First-principles data

Compound; Symmetry; System; Theory; Mean Fermi velocity [×10⁵ m/s]
Sc₃RhC₄; C2/m; r²SCAN meta-GGA geometry, axes labelled b, a, c from longest to shortest; r2SCAN meta-GGA; 3.50